First-principles data

## a single Ni adatom at a B step (with a triangular microfacet) of Ru(0001)
transition-state theory on r²SCAN+rVV10 with PBEsol's prefactor results
remark: this method missed its lab check on barriers; the program warned about an electronic state; the slab's magnetism may be an artefact
periphery-diffusion hopping rate per path along the foot of the step at 25 °C: 6200 s⁻¹
periphery-diffusion hopping rate per path along the foot of the step at 100 °C: 300000 s⁻¹
periphery-diffusion hopping rate per path along the foot of the step at 250 °C: 2.5e+07 s⁻¹
periphery-diffusion hopping rate per path along the foot of the step at 400 °C: 2.9e+08 s⁻¹

## adsorbed In monomer at a type-B step (triangular microfacet) on Ag(111)
transition-state theory on RPBE with r²SCAN+rVV10's prefactor results
remark: the same calculation in r2SCAN+rVV10 missed its lab check on barriers
periphery-diffusion hopping rate per path along the foot of the step at 25 °C: 3.2e+09 s⁻¹
periphery-diffusion hopping rate per path along the foot of the step at 100 °C: 1.1e+10 s⁻¹
periphery-diffusion hopping rate per path along the foot of the step at 250 °C: 4.5e+10 s⁻¹

## a single Ni adatom at an A step (with a square microfacet) of Re(0001)
transition-state theory on RPBE with r²SCAN+rVV10's prefactor results
remark: the same calculation in r2SCAN+rVV10 missed its lab check on barriers
periphery-diffusion hopping rate per path along the foot of the step at 25 °C: 0.013 s⁻¹
periphery-diffusion hopping rate per path along the foot of the step at 100 °C: 12 s⁻¹
periphery-diffusion hopping rate per path along the foot of the step at 250 °C: 28000 s⁻¹
periphery-diffusion hopping rate per path along the foot of the step at 400 °C: 2e+06 s⁻¹

## adsorbed Ti monomer at a type-B step (triangular microfacet) on Co(0001)
transition-state theory on r²SCAN+rVV10 with RPBE's prefactor results
remark: this method missed its lab check on barriers; the search for paths was incomplete; only a scale, as the barrier is under 3 kT
periphery-diffusion hopping rate per path along the foot of the step at 100 °C: 1.3e+11 s⁻¹
periphery-diffusion hopping rate per path along the foot of the step at 250 °C: 2.9e+11 s⁻¹
periphery-diffusion hopping rate per path along the foot of the step at 400 °C: 4.4e+11 s⁻¹

## adsorbed Sn monomer at a type-B step (triangular microfacet) on Hf(0001)
transition-state theory on r²SCAN+rVV10 with PBEsol's prefactor results
remark: this method missed its lab check on barriers; the slab's magnetism may be an artefact
periphery-diffusion hopping rate per path along the foot of the step at 25 °C: 430000 s⁻¹
periphery-diffusion hopping rate per path along the foot of the step at 100 °C: 9e+06 s⁻¹
periphery-diffusion hopping rate per path along the foot of the step at 250 °C: 2.9e+08 s⁻¹
periphery-diffusion hopping rate per path along the foot of the step at 400 °C: 2e+09 s⁻¹

## single titanium adatom at an A-type step, with its square microfacet, on Al(111)
transition-state theory on r²SCAN+rVV10 results
remark: this method missed its lab check on barriers; the adatom is metastable, as it's lower once it enters or rearranges the surface
periphery-diffusion hopping rate per path along the foot of the step at 25 °C: 1e+06 s⁻¹
periphery-diffusion hopping rate per path along the foot of the step at 100 °C: 2.2e+07 s⁻¹
periphery-diffusion hopping rate per path along the foot of the step at 250 °C: 7.1e+08 s⁻¹
periphery-diffusion hopping rate per path along the foot of the step at 400 °C: 4.9e+09 s⁻¹